Computed values

Compound  Symmetry  System  Theory  Remark  Result
4H-SiC  -  P-P pair (P(C)–P(Si)), in its lowest form at each charge  HSE06  not checked against measurements  change in defect formation energy at -1.5% volumetric strain under hydrostatic deformation, charge state 0 239 meV; change in defect formation energy at +1.5% volumetric strain under hydrostatic deformation, charge state 0 -235 meV; change in defect formation energy at -2% biaxial strain in the (001) plane for charge state 0 583 meV; change in defect formation energy at +2% biaxial strain in the (001) plane for charge state 0 -614 meV; change in defect formation energy at -1% strain under uniaxial stress along [100] for charge state 0, most favorable orientation 78 meV; change in defect formation energy at +1% strain under uniaxial stress along [100] for charge state 0, most favorable orientation -140 meV
InGaZnO4  P2/m  Os on Ga's site, with its cations ordered, in its lowest form at each charge  HSE06  the supercell may bias an open shell's anisotropy; not checked against measurements  ΔEf (q = +2, EF = E_VBM) at a hydrostatic volume change ΔV/V0 = -1.5% 165 meV; ΔEf (q = +2, EF = E_VBM) at a hydrostatic volume change ΔV/V0 = +1.5% -158 meV; ΔE_form (-2% biaxial strain, (001) plane, q = +2, EF at VBM) -71 meV; ΔE_form (+2% biaxial strain, (001) plane, q = +2, EF at VBM) 41 meV; strain-induced shift in formation energy for charge state q = +2 with EF at the valence band maximum, uniaxial stress along [100], ε = -1% 1 meV; strain-induced shift in formation energy for charge state q = +2 with EF at the valence band maximum, uniaxial stress along [100], ε = +1% -4 meV
wurtzite GaN  P63mc, #186  As on the N site (As(N)), in its lowest form at each charge  HSE06  not checked against measurements  change in defect formation energy at -1.5% volumetric strain under hydrostatic deformation, charge state 0 327 meV; change in defect formation energy at +1.5% volumetric strain under hydrostatic deformation, charge state 0 -318 meV; change in defect formation energy at -2% biaxial strain in the (001) plane for charge state 0 647 meV; change in defect formation energy at +2% biaxial strain in the (001) plane for charge state 0 -618 meV; change in defect formation energy at -1% strain under uniaxial stress along [100] for charge state 0, most favorable orientation 107 meV; change in defect formation energy at +1% strain under uniaxial stress along [100] for charge state 0, most favorable orientation -108 meV
B1 MgO  -  B-F pair (B(Mg)–F(O)), in its lowest form at each charge  HSE06  not checked against measurements  change in defect formation energy at -1.5% volumetric strain under hydrostatic deformation, charge state 0 159 meV; change in defect formation energy at +1.5% volumetric strain under hydrostatic deformation, charge state 0 -165 meV; formation energy relative to the unstrained crystal at -2% biaxial strain in the (001) plane, most stable orientation, defect charge 0 14 meV; formation energy relative to the unstrained crystal at +2% biaxial strain in the (001) plane, most stable orientation, defect charge 0 -449 meV; change in defect formation energy at -1% strain under uniaxial stress along [110] for charge state 0, most favorable orientation -77 meV; change in defect formation energy at +1% strain under uniaxial stress along [110] for charge state 0, most favorable orientation -137 meV